Calculated properties

| Formula | Case | Theory | Remark | Result |
|---|---|---|---|---|
| Cu(NO3)(H2O)5+ + NO3- = Cu(NO3)2(H2O)4 + H2O (aqueous) | ligand, in any protonation state: nitrate | PBE0-D3(BJ)/SMD//B3LYP-D4 with no outer waters | the same calculation in ωB97M-V/SMD missed its lab check; the method's mean absolute error on like measurements is 8.8 log units | binding constant expressed as log10 K at 25 °C 1.0 |
| reaction [Y(H2O)8]³⁺ + F⁻ ⇌ [YF(H2O)7]²⁺ + H2O in aqueous solution | - | DLPNO-CCSD(T)/CBS//B3LYP-D4 plus ωB97M-V/SMD solvation with no outer waters | the same calculation in ωB97M-V/SMD missed its lab check; the method's mean absolute error on like measurements is 9.5 log units | binding constant expressed as log10 K at 25 °C 20.3 |
| aqueous complex formation ([Zn(H2O)6]^2+ + C2H6O2 = [Zn(C2H6O2)(H2O)4]^2+ + 2 H2O) | ligand, in any protonation state: ethylene glycol | LC-ωPBE-D3(BJ)/SMD//B3LYP-D4 with no outer waters | the same calculation in ωB97M-V/SMD missed its lab check; the method's mean absolute error on like measurements is 8.8 log units | binding constant expressed as log10 K at 25 °C 1.3 |
| complex formation in water (CH2N5⁻ + [Bi(H2O)8]³⁺ ⇌ [Bi(CH3N5)(OH)(H2O)5]²⁺ + 2 H2O) | ligand, in any protonation state: 5-aminotetrazolate | r2SCAN-D4/SMD//B3LYP-D4 with no outer waters | the same calculation in ωB97M-V/SMD missed its lab check; the method's mean absolute error on like measurements is 8.8 log units | binding constant expressed as log10 K at 25 °C 10.3 |
| H2PO2⁻ binding to [Al(H2O)6]³⁺ in water (giving [Al(H2PO2)(H2O)5]²⁺ + H2O) | ligand, in any protonation state: hypophosphite | PBE0-D3(BJ)/SMD//B3LYP-D4 with no outer waters | the same calculation in ωB97M-V/SMD missed its lab check; the method's mean absolute error on like measurements is 8.8 log units | binding constant expressed as log10 K at 25 °C 13.9 |
| [In(H2O)6]³⁺(aq) + SO4²⁻(aq) ⇌ [In(SO4)(H2O)5]⁺(aq) + H2O | ligand, in any protonation state: sulfate | PBE0-D3(BJ)/SMD//B3LYP-D4 with 12 explicit outer waters | the same calculation in ωB97M-V/SMD missed its lab check; the method's mean absolute error on like measurements is 2.2 log units | binding constant expressed as log10 K at 25 °C 7.9 |
| aqueous-phase ligand exchange [Ce(HO2)2(H2O)5]⁺ + HO2⁻ → [Ce(HO2)3(H2O)3] + 2 H2O | ligand, in any protonation state: peroxide | ωB97M-V/SMD//B3LYP-D4 with no outer waters | this method missed its lab check; the method's mean absolute error on like measurements is 8.1 log units | binding constant expressed as log10 K at 25 °C 9.9; standard Gibbs energy of reaction (ΔrG°) at 25 °C -56.3 kJ/mol |
| complexation equilibrium [Co(H2O)6]²⁺(aq) + C6H5O7³⁻(aq) ⇌ [Co(C6H5O7)(H2O)3]⁻(aq) + 3 H2O | ligand, in any protonation state: citrate | r2SCAN-D4/SMD//B3LYP-D4 with no outer waters | the same calculation in ωB97M-V/SMD missed its lab check; the method's mean absolute error on like measurements is 8.8 log units | binding constant expressed as log10 K at 25 °C 21.7 |
| the aqueous equilibrium [Zn(H2O)6]²⁺ + C3H6NO2⁻ ⇌ [Zn(C3H6NO2)(H2O)4]⁺ + 2 H2O | ligand, in any protonation state: L-alaninate | ωB97M-V/SMD//B3LYP-D4 with 12 explicit outer waters plus a DLPNO-CCSD(T) correction found without them | the same calculation in ωB97M-V/SMD missed its lab check; the method's mean absolute error on like measurements is 2.3 log units | binding constant expressed as log10 K at 25 °C 8.7 |
| the aqueous equilibrium [Co(H2O)6]²⁺ + N2H4 ⇌ [Co(N2H4)(H2O)5]²⁺ + H2O | ligand, in any protonation state: hydrazine | PBE0-D3(BJ)/SMD//B3LYP-D4 with no outer waters | the same calculation in ωB97M-V/SMD missed its lab check; the method's mean absolute error on like measurements is 8.8 log units | binding constant expressed as log10 K at 25 °C 5.5 |
| the aqueous equilibrium [Ni(C3H4N2)(H2O)5]²⁺ + C3H4N2 ⇌ [Ni(C3H4N2)2(H2O)4]²⁺ + H2O | ligand, in any protonation state: imidazole | PBE0-D3(BJ)/SMD//B3LYP-D4 with no outer waters | the same calculation in ωB97M-V/SMD missed its lab check; the method's mean absolute error on like measurements is 8.8 log units | binding constant expressed as log10 K at 25 °C 3.5 |
| Cu(H2PO4)(H2O)5+ + H2PO4- = Cu(H2PO4)2(H2O)4 + H2O (aqueous) | ligand, in any protonation state: phosphate | ωB97M-V/C-PCM//B3LYP-D4 with no outer waters | the same calculation in ωB97M-V/SMD missed its lab check | binding constant expressed as log10 K at 25 °C 11.4 |